With r2SCAN, we obtain for an In atom (bonded to 6 O at 2.14 to 2.33 Å) in amorphous In-Zn-O with In:Zn = 2:1 (quenched, defect-free, sample ID 1) (remark: such values missed their lab check, which had only other elements; a learned potential made the glass) a ¹¹⁵In C_Q of -113 MHz and an EFG asymmetry parameter η of 0.56.
Calculations on an In atom (bonded to 5 O and 1 H; to 6 O without the defect; 2.20 Å from the defect) at an O vacancy holding two H (charge +2; as one H on metal and a hydroxyl; the missing O was bonded to 1 In and 2 Ga; nearest metals Ga at 1.7 Å, In at 2.2 Å, Ga at 2.5 Å, Zn at 3.0 Å and Ga at 3.5 Å) in low-density amorphous InGaZnO4 (5.53 g/cm³) with r2SCAN (remark: such values missed their lab check, which had only other elements; a learned potential made the glass) yield a ¹¹⁵In C_Q of -217 MHz and an EFG asymmetry parameter η of 0.53.
Calculations on an In atom (bonded to 4 O; to 5 O without the defect; 2.46 Å from the defect) at an O vacancy holding two H (charge +2; as one H on metal and a hydroxyl; the missing O was bonded to 2 In and 2 Zn; nearest metals Zn at 1.8 Å, Zn at 2.3 Å, In at 2.5 Å, In at 2.6 Å and Zn at 2.8 Å) in amorphous In-Zn-O with In:Zn = 1:3 with LAK on r2SCAN geometries (remark: such values missed their lab check, which had only other elements; a learned potential made the glass) yield a ¹¹⁵In C_Q of -152 MHz.
With LAK on r2SCAN geometries, we obtain for an In atom (bonded to 4 O; 3.79 Å from the defect) at an O vacancy (charge +2; the missing O was bonded to 2 In, 1 Ga and 1 Zn; nearest metals Zn at 2.2 Å, Ga at 2.4 Å, In at 2.4 Å, In at 2.6 Å and Zn at 3.5 Å) in non-crystalline In–Ga–Zn oxide with [In]:[Ga]:[Zn] = 2:1:1 (remark: such values missed their lab check, which had only other elements; a learned potential made the glass) a ¹¹⁵In C_Q of -254 MHz.
With r2SCAN with semicore states, we obtain for an In atom (bonded to 5 O at 2.02 to 2.49 Å) in In2O3 in the amorphous phase (quenched, defect-free, sample ID 1) (remark: such values missed their lab check, which had only other elements; a learned potential made the glass) a ¹¹⁵In C_Q of -247 MHz.
Calculations on an In atom (with a share of the trapped electrons; neighbours O at 2.12, 2.17, 2.20 and 2.25 Å; nearest metal In at 2.87 Å; 2.12 Å from the defect) at an O vacancy holding one H (charge -1; as H on metal; the missing O was bonded to 3 In; nearest metals In at 2.1 Å, In at 2.1 Å, In at 2.2 Å, Ga at 3.3 Å and In at 3.3 Å) in non-crystalline In–Ga–Zn oxide with [In]:[Ga]:[Zn] = 2:1:2 with LAK on r2SCAN geometries (remark: such values missed their lab check, which had only other elements; a learned potential made the glass; metals trap two of the electrons, and in HSE06 such forms are almost never as stable as charge +1) yield a ¹¹⁵In C_Q of -205 MHz and an EFG asymmetry parameter η of 0.51.
With LAK on r2SCAN geometries, we obtain for an In atom (neighbours O at 2.08, 2.18, 2.22 and 2.24 Å; H at 1.80 Å; nearest metal Zn at 3.00 Å; 1.8 Å from the defect) at an O vacancy holding two H (charge 0; as two H on metals; the missing O was bonded to 2 In and 1 Zn; nearest metals Zn at 1.9 Å, In at 2.0 Å, In at 2.1 Å, In at 3.1 Å and In at 3.4 Å) in amorphous In-Zn-O with In:Zn = 1:1 (remark: such values missed their lab check, which had only other elements; a learned potential made the glass; includes a lasting rearrangement of the glass) a ¹¹⁵In C_Q of -227 MHz and an EFG asymmetry parameter η of 0.16.
With LAK on r2SCAN geometries, we obtain for an In atom (with a share of the trapped electrons; neighbours O at 2.20, 2.21, 2.23 and 2.23 Å; nearest metal In at 2.99 Å; 1.8 Å from the defect) at an O vacancy (charge 0; the missing O was bonded to 4 In; nearest metals In at 1.8 Å, In at 2.2 Å, In at 2.3 Å, In at 2.5 Å and In at 3.7 Å) in amorphous In-Ga-Zn oxide (In:Ga:Zn = 5:1:3) (remark: such values missed their lab check, which had only other elements; a learned potential made the glass) a ¹¹⁵In C_Q of -151 MHz and an EFG asymmetry parameter η of 0.54.
Calculations on an In atom (bonded to 6 O at 2.11 to 2.24 Å) in non-crystalline In–Ga–Zn oxide with [In]:[Ga]:[Zn] = 2:2:1 (quenched, defect-free, sample ID 2) with r2SCAN with semicore states (remark: such values missed their lab check, which had only other elements; a learned potential made the glass) yield a ¹¹⁵In C_Q of 154 MHz.
Calculations on an In atom (bonded to 5 O at 2.08 to 2.32 Å) in non-crystalline In–Ga–Zn oxide with [In]:[Ga]:[Zn] = 10:1:1 (quenched, defect-free, sample ID 1) with HSE06 on r2SCAN geometries (remark: such values missed their lab check, which had only other elements; a learned potential made the glass) yield a ¹¹⁵In C_Q of -157 MHz.